Computed values

compound	symmetry	functional	result
Ni6Au2Pd3Mn	Pmm2	DFT (PBEsol)	density 12.00 g/cm³; mean distance to the nearest neighbour 2.534 Å; lattice constant a 2.694 Å; lattice constant b 4.270 Å; lattice constant c 13.48 Å; mean distance from Pd to its 12 nearest neighbours 2.669 Å
Mn2Cr2V7Ta	I4mm	r2SCAN meta-GGA	density 8.130 g/cm³; mean distance to the nearest neighbour 2.501 Å; lattice constant a 4.131 Å; lattice constant c 17.99 Å; mean distance from V to its 14 nearest neighbours 2.726 Å; mean distance from Ta to its 14 nearest neighbours 2.754 Å
Bi5Hf4Sb3	Fmm2	r2SCAN meta-GGA	density 11.33 g/cm³; mean distance to the nearest neighbour 3.058 Å; lattice constant a 8.480 Å; lattice constant b 8.481 Å; lattice constant c 17.31 Å; mean distance from Sb to its 5 nearest neighbours 3.060 Å
VScAsPO8	Cm	r2SCAN meta-GGA	density 3.905 g/cm³; mean distance to the nearest neighbour 1.673 Å; mean distance from P to its 4 nearest neighbours 1.543 Å; mean distance from As to its 4 nearest neighbours 1.694 Å
Cr3W2ZrN6	P312	DFT (PBEsol)	density 10.34 g/cm³; mean distance to the nearest neighbour 2.081 Å; lattice constant a 4.872 Å; lattice constant c 5.464 Å; mean distance from Cr to its 6 nearest neighbours 2.093 Å
CrLaCl5F	I4mm	HSE06 hybrid DFT	density 2.654 g/cm³; mean distance to the nearest neighbour 2.234 Å; lattice constant a 7.210 Å; lattice constant c 9.319 Å; mean distance from F to its nearest neighbour 1.949 Å; mean distance from Cl to its nearest neighbour 2.339 Å
Ga3Mn3Pt2PdBa3	Cm	r2SCAN meta-GGA	density 7.121 g/cm³; mean distance to the nearest neighbour 2.744 Å; lattice constant a 7.752 Å; lattice constant b 13.42 Å; lattice constant c 6.303 Å; β of the conventional cell 114.2 °
Sn2SeSC2N2F2	Pmn21	r2SCAN+rVV10	density 3.667 g/cm³; mean distance to the nearest neighbour 1.698 Å; lattice constant a 4.294 Å; lattice constant b 7.649 Å; lattice constant c 12.09 Å; mean distance from S to its nearest neighbour 1.611 Å
ordered Hf2.5Ti1.5Mo3	Pm	r2SCAN meta-GGA	density 10.75 g/cm³; mean distance to the nearest neighbour 2.766 Å; lattice constant a 7.397 Å; lattice constant b 4.542 Å; lattice constant c 7.931 Å; β of the conventional cell 110.8 °
Hg2BaCs2S4	C2/m	r2SCAN meta-GGA	density 5.287 g/cm³; mean distance to the nearest neighbour 2.845 Å; lattice constant a 16.90 Å; lattice constant b 4.417 Å; lattice constant c 8.372 Å; β of the conventional cell 110.4 °
V4Cr5	C2/m	r2SCAN meta-GGA	density 7.111 g/cm³; mean distance to the nearest neighbour 2.454 Å; lattice constant a 8.841 Å; lattice constant b 4.025 Å; lattice constant c 7.494 Å; β of the conventional cell 125.7 °
LiAg5Sc2Bi4	C2/m	DFT (PBEsol)	density 9.342 g/cm³; mean distance to the nearest neighbour 2.852 Å; lattice constant a 16.34 Å; lattice constant b 4.586 Å; lattice constant c 7.985 Å; β of the conventional cell 119.0 °
Hg2Cs2Br2ICl3	Pm	r2SCAN meta-GGA	density 4.360 g/cm³; mean distance to the nearest neighbour 2.739 Å; lattice constant a 7.902 Å; lattice constant b 6.449 Å; lattice constant c 8.275 Å; β of the conventional cell 106.8 °
In2Cu2Sr2Se5S	Cm	r2SCAN meta-GGA	density 5.658 g/cm³; mean distance to the nearest neighbour 2.588 Å; lattice constant a 13.13 Å; lattice constant b 4.020 Å; lattice constant c 10.68 Å; β of the conventional cell 93.49 °
Ga2Hg3CdCu2Se8	C2	r2SCAN meta-GGA	density 6.573 g/cm³; mean distance to the nearest neighbour 2.493 Å; lattice constant a 8.252 Å; lattice constant b 11.96 Å; lattice constant c 8.252 Å; β of the conventional cell 90.01 °
Hg6Mg4Te5S3Se2	C2	HSE06 hybrid DFT	density 6.054 g/cm³; mean distance to the nearest neighbour 2.622 Å; lattice constant a 6.249 Å; lattice constant b 30.80 Å; lattice constant c 6.249 Å; β of the conventional cell 90.15 °